Calculated properties

Calculations on AlGa2Te3 (No. 12) with r2SCAN+D3(BJ) yield a unit-cell edge length a of 17.76 Å, a lattice parameter b of 4.094 Å and a c-axis lattice parameter of 10.63 Å.

Calculations on PbK2SSe(010) surface (No. 11) (4.3 Å thick film) with optB88-vdW (remark: doubtful: it includes the strain energy of another functional's geometry) yield a surface energy γ of 0.30 J m-2.

Calculations on the (001) surface of LaAs2 (P21/c) (5.1 Å film) with HISS+SOC yield a calculated Eg^dir of 0.686 eV.

With DFT-PBEsol, we obtain for GaRu3 (No. 194) a largest normal-mode wavenumber at the simulation cell's Brillouin-zone center of 255.3 cm^-1.

Calculations on KHSe3(001) surface (No. 2) (18.9 Å thick film) with DFT-r2SCAN yield an ionization potential of 5.04 eV.

Calculations on the (100) surface of LaNi2Si2 (P4/nmm) (8.1 Å film) with DFT-r2SCAN yield a surface energy γ of 1.42 J m-2.

With DFT-r2SCAN, we obtain for neutral Cu_Mg in CuMgKS2 (No. 13) (40-atom simulation cell) a calculated largest Eg near the Fermi energy of 2.157 eV and a calculated gap between the highest occupied and lowest unoccupied levels of 0.416 eV.

Calculations on Al_V in VInO4-V (1 of 4 replaced) with r2SCAN+D3(BJ)-ATM yield a net magnetic moment of the simulation cell (spin only) of 2 μ_B and a maximum site-projected spin moment of 0.699 μ_B.

Calculations on ScTe(11-20) surface (No. 194) (10.2 Å thick film) with DFT-r2SCAN yield a surface energy γ of 0.72 J m-2.

Calculations on Pt_Ag (next to 12 Ag) in Cu2Ag3 (No. 166) (1 of 21 replaced) with DFT-r2SCAN yield a unit-cell edge length a of 2.795 Å, a c-axis lattice parameter of 33.38 Å, a ⟨dNN⟩ (dopant site, 12-fold coordination) of 2.847 Å and a per-atom volume change ΔV/V0 of -0.437 %.

Calculations on the (101) surface of ScCuOS (P4/nmm) (9.9 Å film) with DFT-r2SCAN yield an ionization potential of 4.52 eV.

With DFT-PBEsol, we obtain for Ti2Sr2As2OF2(100) surface (No. 139) (6.0 Å thick film) a surface energy γ of 1.19 J m-2.

With OFR2, we obtain for neutral Ba_i in Ga4Zn3MgBa2 (No. 115) (30-atom simulation cell) a mean density of states in a window of roughly ±0.4 eV centred on EF of 0.433 states/eV per atom.

Calculations on Si_As in Al4P3As (No. 156) (1 of 4 replaced) with r2SCAN+rVV10 (remark: doubtful: the moment doesn't fit the electron count, so bands are partly filled on this k-mesh) yield a net magnetic moment of the simulation cell (spin only) of 0.556 μ_B and a maximum site-projected spin moment of 0.098 μ_B.

With PBEsol+DMFT, we obtain for S_Se in NiAg2Ba2O2Se2 (No. 139) (1 of 8 replaced) a largest long-lived d-shell local moment in the paramagnetic state of 1.654 μ_B and a maximum equal-time d-shell moment of 1.738 μ_B.

With DFT-r2SCAN, we obtain for neutral Vac_As (site 1 of 2) in Al3PAsSb (No. 156) (48-atom simulation cell) a mean outward displacement of first-shell atoms from the defect site of -0.147 Å and a displacement d_max of the most displaced host atom of 0.327 Å.

With DFT-r2SCAN, we obtain for RuCrMo2N4 (No. 156) a unit-cell edge length a of 2.806 Å and a c-axis lattice parameter of 11.10 Å.

Calculations on CoIrNb(10-10) surface (No. 194) (10.9 Å thick film) with MS-PBEl yield a workfunction of 3.54 eV.

With DFT-PBEsol, we obtain for Ta2ZrC3(010) surface (No. 15) (14.3 Å thick film) a workfunction of 3.45 eV.

With DFT (LDA), we obtain for Bi substituting for Zn in ZnBF5 (C2/c) (1 in 4) a net magnetic moment of the simulation cell (spin only) of 1 μ_B and a maximum site-projected spin moment of 0.353 μ_B.

With HSEsol, we obtain for neutral C_i in In3Hf10Sb3 (No. 189) (32-atom simulation cell) a mean density of states in a window of roughly ±0.4 eV centred on EF of 0.444 states/eV per atom.

Calculations on WNb2Si6 (No. 21) with DFT-r2SCAN yield a volume of 14.1 A^3/atom.

Calculations on a (001) film of MgZrN2 (about 11 Å thick ({11-20} on the underlying hexagonal axes), with Ca for the outermost Mg) with HSEsol yield an ionization potential of 3.55 eV.

Calculations on Ge2Si3(100) surface (No. 15) (8.7 Å film with H-terminated surfaces) with N12-SX yield an EA of 2.98 eV.

With DFT-r2SCAN, we obtain for In4Ti5(110) surface (No. 139) (21.4 Å thick film) a workfunction of 4.54 eV.

Calculations on neutral Vac_Al (site 3 of 3) in Al3Ga3PAs5 (No. 6) (24 atoms per supercell, pure elements as reference) with DFT-r2SCAN (remark: doubtful) yield a formation enthalpy of 4.39 eV.

Calculations on neutral Vac_Zr (next to 2 Ge and 2 P) in Zr4GeP2 (No. 11) (28 atoms per supercell, pure elements as reference) with PET-OMAD-S (machine-learned potential) yield a formation enthalpy of 3.16 eV.

With DFT-HSE06, we obtain for the (100) surface of TlSbF6 (C2/m) (15.3 Å film) (remark: doubtful: it includes the strain energy of another functional's geometry) a surface energy γ of 0.05 J m-2.

With LAK, we obtain for MoHfGe (No. 62) a calculated band gap of 0.00 eV.

Calculations on InZr4Sc (No. 65) with DFT-HSE06 yield a mean density of states in a window of roughly ±0.2 eV centred on EF of 0.691 states/eV per atom.

Calculations on Sn2CuBa (No. 63) with MS-PBEl yield a mean density of states in a window of roughly ±0.2 eV centred on EF of 0.422 states/eV per atom.

With rev-vdW-DF2, we obtain for LiCs2Sb(010) surface (No. 63) (13.1 Å thick film) (remark: doubtful: it includes the strain energy of another functional's geometry) a surface energy γ of 0.49 J m-2.